First-principles data

formula & space group & case & theory & remark & result \\
\hline
a Si dangling bond (backed by two O and one Si) near the interface of SiO2 on Si(111) & - & 1.4 Å into the amorphous SiO2 from interface 1, total charge 0, reaction: Si• + NH3 → Si-NH2 + H & RPBE & one path at one site in one model; the bonds that change differ from those named; the released atom ends up bonded, not free; only one step of a longer route, starting from an intermediate; not checked against measurements & reverse barrier 0.20 eV \\
o-HfO$_{2}$ & Pca2$_{1}$ & titanium incorporated on the hafnium sublattice neighboring hydrogen at an interstitial site (Ti$_{Hf}$–H$_{i}$), charge 0, spin 1/2, about C1 symmetry, nucleus: Hf with 7 O at 2.04 to 2.23 Å, 3.32 Å from the atom with the most spin & DD-PBE0 on HSE06 geometries & the electron may be partly the host's own & spin-up minus spin-down electron count in the atom's Voronoi cell 0.002 electrons \\
a bilayer of GaSe-type GaInS2 (S-In-Ga-S from the bottom) on PtSe2 midway between AbC AccA and AbC BaaB stacking & - & sites lettered from the bottom, anions in capitals, strained to a common lattice & optB86b-vdW & not checked against measurements; sensitive to the choice of valence shells & energy relative to AbC AccA stacking 19.18 meV per unit cell; interlayer spacing d (between the facing atomic planes) 3.091 angstrom \\
GaN & - & silicon incorporated on the gallium sublattice neighboring the nitrogen self-interstitial (Si$_{Ga}$–N$_{i}$), charge +1, spin 1/2, about Cs symmetry, nucleus: Si with 4 N at 1.69 to 1.78 Å, part of the defect, 2.61 Å from the atom with the most spin & r2SCAN on HSE06 geometries & - & spin-up minus spin-down electron count in the atom's Voronoi cell 0.031 electrons \\
clean TiO$_{2}$ anatase (101) & - & ordered monolayer of the phosphonic acid C6H6F9O3P (R-PO(OH)2 → RPO3H* + H*, R = 1H,1H,2H,2H-perfluorohexyl, H* on a surface anion), 2.58 molecules/nm², 1 per cell & rev-vdW-DF2 & - & number of gauche defects in the tails 0 per cell; average number of molecule–surface bonds 2 per molecule; mean O_ads–Ti_surf bond length 2.04 angstrom \\
4H-SiC & - & chlorine incorporated on the carbon sublattice neighboring vanadium incorporated on the silicon sublattice, on the quasi-cubic site of C and the quasi-cubic site of Si, net spin 3 μB at charge +1 and 2 μB at charge 0 & r2SCAN meta-GGA & the spin is unsure & offset ΔQ of the potential energy curve minima for charge states +1 and 0 0.97 amu^½ Å; maximum atomic displacement between charge states +1 and 0 0.14 angstrom \\
initially clean Mo(211) after adsorption of 4.1 Br atoms per nm² & - & reaction 1/2 Br2(g) → Br(surface), 0.97 nm² supercell & r2SCAN+rVV10 & this method missed its lab check; r2SCAN+rVV10's magnetism here may be an artefact & mean reaction energy between zero coverage and this coverage -3.34 eV; coverage-averaged reaction energy, 2.1 nm⁻² → this coverage -3.37 eV \\
amorphous Ga-Zn oxide (Ga:Zn = 1:5) & - & O atom (neighbours Ga at 1.89 Å (which has 3 O), Zn at 1.94 Å (4 O), Zn at 2.08 Å (4 O), Zn at 2.18 Å (4 O); 3.07 Å from the defect) at an O vacancy holding one H (charge 0; as H on metal; the missing O was bonded to 2 Ga and 1 Zn; nearest metals Ga at 1.8 Å, Ga at 1.8 Å, Zn at 1.9 Å, Zn at 3.3 Å and Zn at 3.4 Å) & r2SCAN meta-GGA & not checked against measurements; a learned potential made the glass; it may ionize in a larger cell; this form is never the stable one in HSE06 & Fermi contact coupling A$_{iso}$ of ¹⁷O -60.0 MHz; smallest-magnitude principal component of the oxygen-17 hyperfine interaction -49.3 MHz; principal ¹⁷O hyperfine coupling constant of intermediate magnitude -49.6 MHz; ¹⁷O hyperfine tensor eigenvalue of greatest magnitude -81.1 MHz \\
MgO & - & carbon incorporated on the oxygen sublattice (CO), total spin moment of 1 μB in the +3 charge state and 2 μB in the +2 charge state, with a metastable structure in the +3 charge state & HSE06 hybrid DFT & it has rearranged away from the named sites; one charge is never the lowest (negative U); one vibration describes it poorly; such barriers missed their lab check, and real ones can be far lower & electron capture barrier from Marcus theory (initial charge state +3) 1.13 eV; classical barrier to hole trapping by the defect in charge state +2, from configuration-coordinate curves 0.06 eV; Marcus barrier for hole capture in charge state +2 0.08 eV \\
vacant C site near the interface of SiO$_{2}$ on 4H-SiC(1$\bar{1}$00) & - & 0.2 Å into 4H-SiC from interface 1, site bonded to 1 O + 3 Si & HSE06 hybrid DFT & one site in one model; shallow levels aren't counted; the defect moves or rebonds away from this site; its rebonding leaves an atom further out short of a bond & q(E$_{F}$ = E$_{VBM}$), 4H-SiC 1 e; stable charge state at the CBM of 4H-SiC 0.00 e \\
gas-phase reaction SiBr$_{3}$OCH$_{3}$ + CH$_{3}$OH → SiBr$_{2}$(OCH$_{3}$)$_{2}$ + HBr & - & - & CCSD(T)//ωB97X-D3(BJ) & - & Δ$_{r}$H(298 K) -37.4 kJ/mol \\
MoP & P$\bar{6}$m2 & vacancy-assisted palladium migration, substitutional on the Mo site, paired with a Mo vacancy, chemical potentials limited by the elemental phases or spontaneous vacancy formation, competing compounds neglected & optB86b-vdW on r2SCAN geometries & the same calculation in r2SCAN missed its lab check; a structure wasn't relaxed in its final electronic state; an upper bound; diffusion in real samples may be far faster & activation energy of diffusion with equilibrium vacancies, Mo-rich 5.94 eV; activation energy of diffusion with equilibrium vacancies, P-rich 4.57 eV \\
adlayer of AlF on aluminum-terminated ZrAl$_{3}$(110) with the D0₂₃ structure & - & supercell area of 1.47 nm² & rev-vdW-DF2 & - & work function Φ at 0.7 nm⁻² 4.53 eV; average net Bader charge on each adsorbate at 0.7 nm^-2 -0.21 e; work function Φ at 10.2 nm⁻² 4.63 eV; work function Φ at 12.2 nm⁻² 4.73 eV; work function Φ at 12.9 nm⁻² 4.76 eV; work function Φ at 13.6 nm⁻² 5.01 eV \\
clean Pt(111) surface & - & Co atom (in C12H9Co2O6; bonded to 4 C; one of 2 alike) of reacted dicobalt hexacarbonyl tert-butylacetylene (split into C12H9Co2O6 (on Pt) and H (on Pt)), θ = 0.94 nm⁻² & RPBE ΔSCF on r2SCAN+rVV10 geometries & not checked against measurements; other products may be lower; less sure for a transition metal in a compound & core-level Co 2p3/2 binding-energy shift (relative to Co bonded to 5 C and Co in gaseous CCTBA, after adding the adsorbate-free surface's work function) -2.06 eV \\
polar orthorhombic HfO$_{2}$ (space group Pca2_1) with 6.25% of the cations replaced by Al and 3.12% by Mo & - & zero external stress, random alloy modelled by one Hf$_{29}$Al$_{2}$MoO$_{64}$ SQS & DFT-LDA & not checked against measurements; uncertain, as one strain is very soft & bulk modulus (Voigt–Reuss–Hill average) 218 GPa; polycrystalline shear modulus in the Hill approximation 111 GPa \\
Ir(CH$_{2}$CHCH$_{2}$)(CO)$_{3}$* → Ir(CH$_{2}$CHCH)(CO)$_{3}$* + H* on Ir(211) already carrying 7.7 × 10¹⁴ O adatoms/cm² & - & supercell area of 1.82 nm² & r2SCAN+rVV10//rev-vdW-DF2 & the same calculation in rev-vdW-DF2 missed its lab check on clean surfaces' barriers; a lower path, on which other bonds change too, may exist; the path may rise further; only an estimate, as no saddle converged & E$_{TS}$ relative to the gas-phase reactant -2.24 eV \\
decomposition of surface-bound Si$_{3}$H$_{8}$ to surface-bound SiH$_{3}$SiH$_{2}$ and SiH$_{3}$ on silicon-terminated Mo$_{5}$Si$_{3}$(110) & - & - & harmonic transition-state theory on optB88-vdW//rev-vdW-DF2 & the same calculation in rev-vdW-DF2 missed its lab check on barriers; it probably has a faster way to split; only an estimate, as no saddle converged; a reactant or product has no intact minimum & lg(k$_{rev}$/s⁻¹) at 300 °C, site-normalised, unit coverages -3.5 \\
a Ga dangling bond (backed by three N) near the interface of SiO2 on the polar faces of GaN & - & 0.7 Å into the GaN from interface 1, the Ga face, (0001), of GaN against SiO2, total charge 0, reaction: among the atoms of Ga-H + NH3, a step that breaks Ga-H and N-H and forms Ga-N and H-H & RPBE & one path at one site in one model; not checked against measurements & ΔE$_{IS}$ relative to a lone neutral passivated DB and NH$_{3}$ gas -0.72 eV; final-state energy minus the summed energies of the separate neutral passivated site and gas-phase NH$_{3}$ molecule 0.46 eV \\
a 2-atom Sn cluster on monolayer MoSe2 & - & lowest form found, unreacted with the surface & rev-vdW-DF2 & the same calculation in r2SCAN+rVV10 missed its lab check & energy gain per atom on clustering of isolated adatoms (positive if clustering is favorable) 0.86 eV; energy to remove one atom from the cluster as an isolated adatom 1.73 eV \\
α-AlF$_{3}$(01$\bar{1}$2) with one extra AlF$_{3}$ formula unit & - & reaction Al(NH2)3* → Al(NH2)3(g) at the added Al atom (originally bonded to 5 F), 1.92 nm² supercell & ωB97M-V//r2SCAN+rVV10 & not checked against measurements & desorption energy (E$_{des}$) of the etch product 4.94 eV \\
HfZrO$_{4}$ & Pc & fluorine incorporated on the oxygen sublattice (FO), O site, 1 Hf + 2 Zr neighbours at a mean 2.11 Å, net moment 0 μB at charge +1 and 1 μB at charge 0, metastable form at charge +1 & HSE06 hybrid DFT & from an extrapolated curve; such barriers missed their lab check, and real ones can be far lower & classical activation energy for electron capture at charge +1, from the CC diagram 0.06 eV; electron capture barrier from Marcus theory (initial charge state +1) 0.08 eV \\
InGaZnO$_{4}$ & - & O primary knock-on atom (PKA), layered Ga/Zn-ordered structure (b < a < c), 1 Ga + 3 In bonded neighbours, 182-atom box, T = 0 K, kick [-1 0.49 -0.37], 60° off the nearest bond direction, miss distance 0.8 Å to the Zn atom 3.7 Å ahead, single 20.6 eV run & r2SCAN meta-GGA & not checked against measurements; may depend on the k-points and the cell's size & excess energy of the relaxed damaged cell over the undamaged cell 5.99 eV \\
Si$_{3}$Ge (P-4m2) doped with bismuth to 3.8×10²⁰ cm⁻³ (3.12% of the germanium sites) & - & non-SOC calculation, ordered alloy host at its undoped r2SCAN lattice constants, periodic neutral impurity array & HSE06 on r2SCAN geometries & not checked against measurements & energy of the conduction-band valley at fractional position 0.33 along the Γ→Z line relative to the conduction-band minimum, undoped host 0.180 eV; doped-minus-undoped energy of the conduction valley at 0.33 of the way from Γ to Z relative to the conduction band edge 0.099 eV \\
α-cristobalite SiO2(101) with 4.9 single silanols per nm² & - & band of the bend of OH bonded to Si (mixed with the Si-O stretch of OH bonded to Si; motion of the slab's own bonds; the higher in wavenumber of 2 such; 2 modes per cell) at the reacting site before the step Al-O-H* + HfCl4 → Al-O-HfCl3* + HCl (earlier: AlMe3 monomer binds at O-H and loses Me as CH4, then H2O replaces the grafted group's Me with OH, releasing CH4 (twice)), 1.6 nm² cell & rev-vdW-DF2 & such values missed their lab check in r2SCAN+rVV10 & intensity-weighted band center in the harmonic approximation 958 cm^-1 \\
hydroxylated (111) surface of bixbyite-type In$_{2}$O$_{3}$ with a bridging OH coverage of 3.4 nm⁻² & - & surface O atom (bonded to In, and to Ti of the adsorbate; 0.7 Å above the adsorbate-free surface's top heavy atom) beside the adsorbed product of the step O-H* + Ti(NMe2)4 → O-Ti(NMe2)3* + HNMe2, θ = 0.56 nm⁻² & PBEsol ΔSCF on r2SCAN+rVV10 geometries & its lab check passed, but had no case like this; the product may have lower forms & O 1s binding energy (referenced to the vacuum level of the adsorbate-free surface, calibrated to one measured line) 534.42 eV; XPS chemical shift of O 1s from the substrate component 0.36 eV \\
Pt-site Zr in free-standing 1T-PtSe$_{2}$ single layer & - & - & dielectric-dependent range-separated hybrid r2SCAN & a charge is only barely stable; such values missed their lab check & trap level E$_{t}$ − E$_{v}$ (-/0) 2.34 eV; trap depth E$_{c}$ − E$_{t}$ (-/0) 0.13 eV; CTL (0/-1) w.r.t. vacuum -4.10 eV \\
AlN & - & titanium incorporated on the aluminum sublattice neighboring hydrogen at an interstitial site (Ti$_{Al}$–H$_{i}$), charge -2, spin 1, about Cs symmetry, nucleus: Al with 4 N at 1.83 to 1.91 Å, 3.23 Å from the atom with the most spin, mean of 2 alike & HSE06 hybrid DFT & - & ²⁷Al nuclear quadrupole coupling constant (NQCC) -5.29 MHz; asymmetry of the EFG tensor 0.36; spin-up minus spin-down electron count in the atom's Voronoi cell 0.005 electrons; atomic s spin population ρ$_{s}$ (PAW sphere) 0.001 electrons; p-orbital spin population in the atom's PAW sphere 0.002 electrons \\
polar orthorhombic (Pca21) ZrO2 with Be on 3.12% of the cation sites and compensating vacancies on 1.56% of the O sites & - & clamped to the polar phase's (111) plane at 0% biaxial strain, in its own lowest orientation, one quasi-random Zr31BeO63 cell & r2SCAN meta-GGA & not checked against measurements & pseudocubic lattice parameter, shortest axis 5.079 angstrom; length of the middle pseudocubic axis 5.086 angstrom; longest pseudocubic axis 5.291 angstrom \\
an As vacancy with added H near the interface of Al2O3 on Ga-terminated GaAs(001) & - & 1.7 Å into the GaAs from interface 1, the upper cation-terminated (001) face of GaAs against Al2O3 & HSE06 hybrid DFT & one site in one model; this method missed its lab check & isotropic part of the 69Ga hyperfine tensor at the atom with the largest spin, charge state -1 2262.0 MHz \\
aqueous cleavage of the Si-N bond of Si(SiH3)3-NHSiH3 (a cluster model of silicon-rich nitride) by water & - & 3 additional explicit water molecules, pure water, associative mechanism & r2SCAN-D4/SMD//B3LYP-D4 & this method missed its lab check; the change with temperature is unreliable; ωB97M-V's Si-N barriers are far below those from measured etch rates & lg(k/s⁻¹) per bond from Eyring theory in pure H2O at 80 °C -2.0; lg(k/s⁻¹) per bond from Eyring theory in pure H2O at 160 °C -0.9 \\
vacuum-separated ZrO$_{2}$ (001) slab containing 3 cation planes and constructed from the non-centrosymmetric orthorhombic structure (space group Pca2_1) & - & 2 adsorbed H$_{2}$O per face in a 27 Å² cell, negative face given 1 H⁺ taken from the positive face, polar direction c & PBEsol on r2SCAN+rVV10 geometries & not checked against measurements; the bare film is only metastable & cumulative H$_{2}$O adsorption energy per cell on the initially bare film (negative if energetically favoured) -7.846 eV \\
Ge(100)-(2×1) with every dimer capped by one OH and one H, the OH groups aligned on one side of the row & - & Si atom (in ClH2Si; bonded to 2 H and Cl, and to O of the surface) of the adsorbed product of the step O-H* + SiH2Cl2 → O-SiH2Cl* + HCl, θ = 0.78 nm⁻² & r2SCAN+rVV10 & the product may have lower forms & shortest Si–H bond length 1.47 angstrom; maximum Si–H bond length 1.48 angstrom; length of the Si–Cl bond 2.09 angstrom; Si(adsorbate)-O(surface) bond distance 1.61 angstrom; Δz above the uppermost heavy atom of the adsorbate-free surface 0.7 angstrom \\